* triclinic ordered LiIn₀.₅Al₀.₅Se₀.₅S₁.₅ (space group P1), -0.8% biaxial strain in the (001) plane: BEEF-vdW energy difference ΔE with respect to the unstrained lattice 0.440 meV per atom, mean in-plane stress σ∥ (positive = tensile) -0.357 GPa
* orthorhombic ordered Ta₀.₅Nb₀.₅Bi (space group Pmm2), +1% biaxial strain in the (010) plane: PBEsol energy difference ΔE with respect to the unstrained lattice 1.699 meV per atom, mean in-plane stress σ∥ (positive = tensile) 0.992 GPa
* trigonal Sc₂AlN₃ (space group P3̄m1), +0.8% biaxial strain in the (0001) plane: PET-OMat-S (machine-learned potential) energy difference ΔE with respect to the unstrained lattice 2.015 meV per atom, mean in-plane stress σ∥ (positive = tensile) 3.786 GPa
* AlB4N5 (space group Imm2), +2% biaxial strain in the (001) plane, other dimensions held: PBEsol energy difference ΔE with respect to the unstrained lattice 12.42 meV per atom, mean in-plane stress σ∥ (positive = tensile) 14.72 GPa
* orthorhombic dilithium oxide (space group Pnma), +1% uniaxial strain along [010], other dimensions held: rigid-ion Morse (force field) energy difference ΔE with respect to the unstrained lattice 0.354 meV per atom, uniaxial stress (tension positive) 1.390 GPa
* CsI2 (space group C2/m), +2% biaxial strain in the (100) plane, other dimensions held: PBEsol energy difference ΔE with respect to the unstrained lattice 2.328 meV per atom, mean in-plane stress σ∥ (positive = tensile) 0.333 GPa
* tetragonal MnRh₂Al₃ (space group P4/mmm), +1% biaxial strain in the (110) plane: MACE-MPA-0 (machine-learned potential) energy difference ΔE with respect to the unstrained lattice 2.262 meV per atom, mean in-plane stress σ∥ (positive = tensile) 2.665 GPa
* rhombohedral Pb₃MgSe₂Te₂ (space group R3m), +1% biaxial strain in the (10-10) plane: SevenNet-0 (machine-learned potential) energy difference ΔE with respect to the unstrained lattice 1.204 meV per atom, mean in-plane stress σ∥ (positive = tensile) 0.636 GPa
* hcp cobalt metal (space group P6₃/mmc), +2% uniaxial strain along [1-100]: PET-OMat-S (machine-learned potential) energy difference ΔE with respect to the unstrained lattice 3.139 meV per atom, uniaxial stress (tension positive) 4.593 GPa
* lithium fluoride, -0.8% biaxial strain in the (110) plane: r2SCAN energy difference ΔE with respect to the unstrained lattice 0.954 meV per atom, mean in-plane stress σ∥ (positive = tensile) -1.635 GPa
* cubic ordered Mg₀.₂₅Zn₀.₇₅S (space group P4̄3m), -4.5% biaxial strain in the (001) plane: r2SCAN energy difference ΔE with respect to the unstrained lattice 24.34 meV per atom, mean in-plane stress σ∥ (positive = tensile) -4.398 GPa
* indium monophosphide, +1% biaxial strain in the (110) plane: LDA+SOC energy difference ΔE with respect to the unstrained lattice 2.111 meV per atom, mean in-plane stress σ∥ (positive = tensile) 1.355 GPa
* tetragonal ordered Si₀.₅Ge₀.₅ (space group P4₃22), +2.4% uniaxial strain along [001], other dimensions held: r2SCAN energy difference ΔE with respect to the unstrained lattice 5.355 meV per atom, uniaxial stress (tension positive) 3.484 GPa
* thortveitite (scandium pyrosilicate), +2.4% biaxial strain in the (001) plane: rigid-ion Morse (force field) energy difference ΔE with respect to the unstrained lattice 9.081 meV per atom, mean in-plane stress σ∥ (positive = tensile) 5.013 GPa
* cubic ordered Ge₀.₅Si₂.₅N₄ (space group F4̄3m), +1.6% uniaxial strain along [111], other dimensions held: PBEsol energy difference ΔE with respect to the unstrained lattice 4.727 meV per atom, uniaxial stress (tension positive) 10.95 GPa
* trigonal Sc₂GeSb₂Te₇ (space group P3̄m1), +2% biaxial strain in the (0001) plane: rVV10 energy difference ΔE with respect to the unstrained lattice 5.537 meV per atom, mean in-plane stress σ∥ (positive = tensile) 1.354 GPa